formula  case  functional  remark  core-level Mo 3d5/2 binding energy (from the Fermi level, calibrated to one measured line) [eV]  core-level Mo 3d5/2 binding-energy shift (relative to the substrate's own line) [eV]
O(2×1)/Mo(110) with threefold-hollow adsorption at θ_O = 0.5  surface Mo atom (bonded to O and 10 Mo, and to N of the adsorbate; 1.1 Å below the adsorbate-free surface's top heavy atom) beside intact adsorbed benzotriazole, surface coverage 0.89 nm⁻²  PBEsol ΔSCF on r2SCAN+rVV10 geometries  its lab check passed, but had no case like this  228.01  0.12